Computed values

Compound, Symmetry, Case, Theory, Remark, Result
α-Al2O3, No. 167, "C_{O} center, net spin moment: 0 μB for charge +4, 1 μB for charge +3", HSE06 + one-dimensional multiphonon theory, "it has rearranged away from the named sites; the same atoms are lower as another defect; an unsure charge correction; the repulsion is overstated; such values missed their lab check badly, and real capture can be far faster", "direct non-radiative multiphonon capture cross-section for holes at room temperature, defect initially in charge state +3 3.5e-22 cm²; direct non-radiative multiphonon capture cross-section for holes at 150 K, defect initially in charge state +3 2.4e-24 cm²; direct non-radiative multiphonon capture cross-section for holes at 450 K, defect initially in charge state +3 3.4e-21 cm²; direct multiphonon rate coefficient for hole capture at room temperature into the defect with initial charge q = +3 2.8e-15 cm³/s; thermal activation energy of σ_p near 300 K, hole capture by the defect in charge state +3 0.16 eV"
GaN, -, "nearest-neighbor S_{N}–Li_{Ga} pair, net spin moment: 1 μB for charge 0, 0 μB for charge -1", r2SCAN + one-dimensional multiphonon theory with HSE06 coupling, "from an extrapolated curve; near or past the s-wave limit, so it only shows fast capture; such values missed their lab check badly, and real capture can be far faster", "direct non-radiative multiphonon capture cross-section for holes at room temperature, defect initially in charge state -1 5.5e-13 cm²"
zinc-blende ZnS, F-43m, "Ag on Zn's site, net spin 1 μB at charge 0 and 0 μB at charge -1", HSE06 + one-dimensional multiphonon theory, "from an extrapolated curve; other routes probably dominate; such values missed their lab check badly, and real capture can be far faster", "direct non-radiative multiphonon capture cross-section for holes at room temperature, defect initially in charge state -1 3.5e-15 cm²; direct non-radiative multiphonon capture cross-section for holes at 150 K, defect initially in charge state -1 1.2e-15 cm²; direct non-radiative multiphonon capture cross-section for holes at 450 K, defect initially in charge state -1 7.9e-15 cm²; direct multiphonon rate coefficient for hole capture at room temperature into the defect with initial charge q = -1 4e-08 cm³/s; thermal activation energy of σ_p near 300 K, hole capture by the defect in charge state -1 0.05 eV"
4H-SiC, -, "nearest-neighbor H_{i}–Mg_{Si} pair, at the k site of the Si sublattice, magnetization 2 μB (charge state +1) and 1 μB (charge state 0), metastable geometry in charge state +1", DD-r2SCAN + one-dimensional multiphonon theory with HSE06 coupling, "from an extrapolated curve; near or past the s-wave limit, so it only shows fast capture; such values missed their lab check badly, and real capture can be far faster", "direct non-radiative multiphonon capture cross-section for holes at room temperature, defect initially in charge state 0 3.4e-14 cm²"
cubic Y2O3, Ia-3, "Al on Y's site, on the Y site with 6 O neighbours at a mean 2.28 Å, net spin 2 μB at charge +2 and 1 μB at charge +1", DD-r2SCAN + one-dimensional multiphonon theory with HSE06 coupling, "the host also self-traps holes; from an extrapolated curve; such values missed their lab check badly, and real capture can be far faster", "direct non-radiative multiphonon capture cross-section for holes at room temperature, defect initially in charge state +1 5.5e-19 cm²"
monoclinic HfO2, P21/c, "Sn on Hf's site next to Ta on Hf's site, net spin 0 μB at charge -1 and 1 μB at charge -2, in a metastable form at charge -1", HSE06 + one-dimensional multiphonon theory, "such values missed their lab check badly, and real capture can be far faster", "direct nonradiative multiphonon electron capture cross section at room temperature, initial charge state -1 4.8e-16 cm²; direct nonradiative multiphonon electron capture cross section at T = 150 K, initial charge state -1 1.3e-16 cm²; direct nonradiative multiphonon electron capture cross section at T = 450 K, initial charge state -1 7.7e-16 cm²; electron trapping coefficient at room temperature via direct multiphonon emission, trap charge state -1 prior to capture 4.5e-09 cm³/s; apparent activation energy for thermally activated electron capture, from σ_n(T) near 300 K, capture at charge -1 0.04 eV"
zinc-blende GaAs, F-43m, "Au on Ga's site, net spin 1 μB at charge -1 and 0 μB at charge -2", r2SCAN + one-dimensional multiphonon theory with HSE06 coupling, "from an extrapolated curve; other routes probably dominate; such values missed their lab check badly, and real capture can be far faster", "direct non-radiative multiphonon capture cross-section for holes at room temperature, defect initially in charge state -2 9.6e-22 cm²"
ZnO, -, "As_{O} center, net spin moment: 0 μB for charge +3, 1 μB for charge +2", DD-r2SCAN + one-dimensional multiphonon theory with HSE06 coupling, "it has rearranged away from the named sites; the same atoms are lower as another defect; a lower electronic state was found; one charge is never the lowest (negative U); one vibration describes it poorly; from an extrapolated curve; other routes probably dominate; near or past the s-wave limit, so it only shows fast capture; such values missed their lab check badly, and real capture can be far faster", "direct nonradiative multiphonon electron capture cross section at room temperature, initial charge state +3 5.5e-13 cm²"
2H-MoS2, -, "C_{S} center, net spin moment: 0 μB for charge 0, 1 μB for charge -1", r2SCAN + one-dimensional multiphonon theory with HSE06 coupling, "from an extrapolated curve; other routes probably dominate; such values missed their lab check badly, and real capture can be far faster", "direct nonradiative multiphonon electron capture cross section at room temperature, initial charge state 0 2e-20 cm²"
Si, -, "nearest-neighbor Cu_{i}–Zn_{Si} pair, net spin moment: 1 μB for charge 0, 0 μB for charge -1", r2SCAN + one-dimensional multiphonon theory with HSE06 coupling, "from an extrapolated curve; other routes probably dominate; such values missed their lab check badly, and real capture can be far faster", "direct nonradiative multiphonon electron capture cross section at room temperature, initial charge state 0 9.4e-24 cm²"
beta-Si3N4, No. 176, "nearest-neighbor V_{N}–Ti_{Si} pair, N site with 3 Si ligands, mean bond length 1.73 Å, net spin moment 0 μB when the charge is +3 and 1 μB when it is +2, metastable geometry at charge +3", HISS + one-dimensional multiphonon theory with HSE06 coupling, "one charge is never the lowest (negative U); the repulsion is overstated; depends on where the coupling is taken; such values missed their lab check badly, and real capture can be far faster", "direct non-radiative multiphonon capture cross-section for holes at room temperature, defect initially in charge state +2 4e-24 cm²"
bixbyite In2O3, -, "nearest-neighbor O_{i}–H_{i} pair, N↑ − N↓ equivalent to 1 μB at q = +2 and 0 μB at q = +1, higher-lying local minimum at q = +1", HISS + one-dimensional multiphonon theory with HSE06 coupling, "the pair isn't bound at some charges; the host also self-traps holes; the repulsion is overstated; such values missed their lab check badly, and real capture can be far faster", "direct non-radiative multiphonon capture cross-section for holes at room temperature, defect initially in charge state +1 1.5e-20 cm²"
AlN, -, "nearest-neighbor V_{Al}–Ga_{Al} pair, net spin moment: 3 μB for charge 0, 2 μB for charge -1", r2SCAN + one-dimensional multiphonon theory with HSE06 coupling, "other routes probably dominate; such values missed their lab check badly, and real capture can be far faster", "direct non-radiative multiphonon capture cross-section for holes at room temperature, defect initially in charge state -1 2.1e-17 cm²"
hexagonal La2O3, P-3m1, "Fe on La's site, net spin 6 μB at charge +3 and 7 μB at charge +2, in a metastable form at charge +3", r2SCAN + one-dimensional multiphonon theory with HSE06 coupling, "the same atoms are lower as another defect; may be a broken-symmetry spin state; the spin is unsure; a lower electronic state was found; the host also self-traps holes; from an extrapolated curve; such values missed their lab check badly, and real capture can be far faster", "direct non-radiative multiphonon capture cross-section for holes at room temperature, defect initially in charge state +2 1.7e-20 cm²"
HfZrO4, No. 7, "Y_{Zr} center, net spin moment: 1 μB for charge 0, 0 μB for charge -1", r2SCAN + one-dimensional multiphonon theory with HSE06 coupling, "the same atoms are lower as another defect; the host also self-traps holes; from an extrapolated curve; such values missed their lab check badly, and real capture can be far faster", "direct non-radiative multiphonon capture cross-section for holes at room temperature, defect initially in charge state -1 3.9e-16 cm²"
β-Ga2O3, -, "Se_{O} center, O site with 4 Ga ligands, mean bond length 2.01 Å, net spin moment 0 μB when the charge is +4 and 1 μB when it is +3, metastable geometry at charge +3", DD-r2SCAN + one-dimensional multiphonon theory with HSE06 coupling, "it has rearranged away from the named sites; one charge is never the lowest (negative U); an unsure charge correction; from an extrapolated curve; other routes probably dominate; such values missed their lab check badly, and real capture can be far faster", "direct nonradiative multiphonon electron capture cross section at room temperature, initial charge state +4 1.8e-16 cm²"
CuAu-I ordered InGaAs2, P-4m2, "Ta on Ga's site, net spin 0 μB at charge +2 and 1 μB at charge +1", HISS + one-dimensional multiphonon theory with HSE06 coupling, "other routes probably dominate; such values missed their lab check badly, and real capture can be far faster", "direct nonradiative multiphonon electron capture cross section at room temperature, initial charge state +2 1.3e-23 cm²; direct non-radiative multiphonon capture cross-section for holes at room temperature, defect initially in charge state +1 5.7e-20 cm²"
antiferrodistortive SrTiO3, -, "Os_{Ti} center, net spin moment: 3 μB for charge +1, 2 μB for charge 0", DD-r2SCAN + one-dimensional multiphonon theory with HSE06 coupling, "the carrier changes its orbital on the way; depends on the cell's size; may include a distortion of the host itself; from an extrapolated curve; such values missed their lab check badly, and real capture can be far faster", "direct nonradiative multiphonon electron capture cross section at room temperature, initial charge state +1 1.6e-14 cm²"
zinc-blende SiGe, -, "nearest-neighbor V_{Si}–P_{Si} pair, ordered-alloy cell, N↑ − N↓ equivalent to 0 μB with defect charge +1 and 1 μB with defect charge 0", r2SCAN + one-dimensional multiphonon theory with HSE06 coupling, "the same atoms are lower as another defect; the spin is unsure; such values missed their lab check badly, and real capture can be far faster", "direct non-radiative multiphonon capture cross-section for holes at room temperature, defect initially in charge state 0 1.3e-14 cm²"
rutile (TiO2), -, "Zn_{Ti} center, net spin moment: 1 μB for charge -1, 0 μB for charge -2", HISS + one-dimensional multiphonon theory with HSE06 coupling, "one charge is never the lowest (negative U); depends on the cell's size; other routes probably dominate; such values missed their lab check badly, and real capture can be far faster", "direct nonradiative multiphonon electron capture cross section at room temperature, initial charge state -1 1.5e-23 cm²"
ZnSe, -, "Ti_{Zn} center, net spin moment: 0 μB for charge +2, 1 μB for charge +1", HISS + one-dimensional multiphonon theory with HSE06 coupling, "other routes probably dominate; such values missed their lab check badly, and real capture can be far faster", "direct non-radiative multiphonon capture cross-section for holes at room temperature, defect initially in charge state +1 1.1e-23 cm²"
zinc-blende BAs, -, "H_{i} center, net spin moment: 0 μB for charge +1, 1 μB for charge 0", HISS + one-dimensional multiphonon theory with HSE06 coupling, "from an extrapolated curve; other routes probably dominate; such values missed their lab check badly, and real capture can be far faster", "direct nonradiative multiphonon electron capture cross section at room temperature, initial charge state +1 1.7e-21 cm²"
rutile GeO2, No. 136, "Au_{Ge} center, N↑ − N↓ equivalent to 0 μB at q = +1 and 1 μB at q = 0, higher-lying local minimum at q = 0", r2SCAN + one-dimensional multiphonon theory with HSE06 coupling, "the carrier changes its orbital on the way; from an extrapolated curve; other routes probably dominate; such values missed their lab check badly, and real capture can be far faster", "direct nonradiative multiphonon electron capture cross section at room temperature, initial charge state +1 3.1e-15 cm²"
monoclinic ZrO2, -, "Sr_{Zr} center, net spin moment: 1 μB for charge -1, 0 μB for charge -2", HISS + one-dimensional multiphonon theory with HSE06 coupling, "one charge is never the lowest (negative U); the host also self-traps holes; from an extrapolated curve; near or past the s-wave limit, so it only shows fast capture; such values missed their lab check badly, and real capture can be far faster", "direct non-radiative multiphonon capture cross-section for holes at room temperature, defect initially in charge state -2 1.1e-13 cm²"